crystal	space group	system	method	remark	result
B2S2Te	I4_1md	at 3 GPa	DFT-PBE	doubtful	hole effective mass m_h* harmonically averaged over directions 0.443 mₑ
Ba3SnTi2O9	P4/mmm	+1.6% uniaxial strain along [001], other dimensions held	DFT-PBE	-	hole effective mass m_h* harmonically averaged over directions 1.305 mₑ; E_strain 2.531 meV/atom; tension-positive uniaxial stress 3.953 GPa
CdZnAl4O8	F-43m	-	DFT-PBE	doubtful	hole effective mass m_h* harmonically averaged over directions 0.887 mₑ
BaPbZr2O6	P4/mmm	uniaxially strained by +1.5% along [110]	DFT-PBEsol	doubtful	hole effective mass m_h* harmonically averaged over directions 1.481 mₑ
InSc2AlN4	P-4m2	-0.75% (001) biaxial strain	AM05	doubtful	hole effective mass m_h* harmonically averaged over directions 1.056 mₑ
YSc3AlInN6	Pmm2	-	DFT (LDA)	doubtful	hole effective mass m_h* harmonically averaged over directions 0.444 mₑ
Sn2GeSi3N8	Pm	-3.6% axial strain along [001] at fixed cross-section	DFT-PBE	-	hole effective mass m_h* harmonically averaged over directions 1.575 mₑ; E_strain 13.87 meV/atom; tension-positive uniaxial stress -8.941 GPa
Tl2Y2S3O	Pm	+1% (001) biaxial strain	r2SCAN+rVV10	-	hole effective mass m_h* harmonically averaged over directions 0.434 mₑ